Computed values

1. Si(100)-(2×1), with one Cl on each dimer atom, surface Si atom (bonded to Cl and Si, and to 2 O of the adsorbate; 1.3 Å below the adsorbate-free surface's top heavy atom; one of 2 alike) beside reacted RuO4 (split into Ru (on Si) and 4 × O (on Si)), coverage 0.85 per nm²: r2SCAN+rVV10 (remark: other products may be lower) bond distance R(Si–Cl) 2.02 Å, d(Si–Si) 2.40 Å, shortest Si–O_ads bond distance 1.65 Å, max. Si-O bond length (substrate-adsorbate) 1.67 Å